Calculated properties

Al3BNAs2P in Cm
functional: PET-OMat-S (machine-learned potential)
average volume per atom: 16.9 A^3/atom

Ca3As2P in P-62m
functional: MACE-MPA-0 (machine-learned potential)
average volume per atom: 25.7 A^3/atom

Sr8TeSe3H8 in C2/m
functional: DFT-HSE06
average volume per atom: 20.9 A^3/atom

PbBiSbO6 in P312
functional: DFT-PBEsol
average volume per atom: 15.3 A^3/atom